Computed values

## GaS, sheet, on the lattice of GaSe
rSCAN results
ionisation energy: 6.32 eV

## Ni3B (space group #167)
GGA-PBE results
calculated band-gap energy: 0.00 eV
lab value: Ni3B (Pnma): band gap = 0 eV (a metal, no gap)

## YPb2 (space group #191)
PET-MAD-S 1.6 (machine-learned potential) results
C44: 10.66 GPa
polycrystalline Poisson's ratio ν (Hill average): 0.421
aggregate compressional wave velocity V_P: 2.675 km s⁻¹
transverse wave speed c_T in a polycrystalline solid: 0.988 km s⁻¹
elastic-constant Debye temperature T_D: 108.6 K

## ZrSi3C4 (space group P3m1)
MACE-MPA-0 (machine-learned potential) results
lowest optical-branch frequency at the BZ center (negative for an imaginary mode): 68.77 1/cm

## Ag2Pb (space group #225), on the lattice of Mg2Pb
PW91 results
average DOS within approximately ±0.2 eV of the Fermi level: 0.437 states/eV per atom
mean Fermi speed: 9.325 10⁵ m/s

## NbMoTe4 (space group P-6m2)
DFT-LDA results
remark: doubtful: it includes the strain energy of another functional's geometry
enthalpy of formation: -0.37 eV/atom

## SnSi5Ge6 (space group #156), +3% biaxial strain in the (0001) plane
GGA-PBE results
calculated band-gap energy: 0.00 eV

## Y3Sc2InN6 (space group #156)
WC results
calculated smallest valence-to-conduction band gap at the same k-point: 1.056 eV